DFT results

Q: What does RPA@r²SCAN give for Ni₅GeAs [#123]?
A: The formation energy is -0.21 eV atom⁻¹.